{"formula": "amorphous SiO2 with 4.1 OH per nm²", "case": "reaction O-H* + MoCl5 → O-MoCl4* + HCl at a full inhibitor layer of trimethoxy(phenyl)silane (bound by SiPh(OMe)3 + H* → SiC8H11O2* + CH4O; 2.1 per nm²), 1.45 nm² cell, gas at 10 Pa", "xc": "transition-state theory on HSE06-D3(BJ)//r2SCAN+rVV10", "remark": "not checked against measurements; an unconfirmed saddle; one patch of a glass that a learned potential made; the slab has a lower form; with estimated vibrations", "log10 of the net rate per site in s⁻¹, ignoring competing reactions (250 °C)": -2.6, "log10 of the net rate per site in s⁻¹, ignoring competing reactions (400 °C)": -2.2, "log10 of the net rate per site in s⁻¹, ignoring competing reactions (550 °C)": -2.0}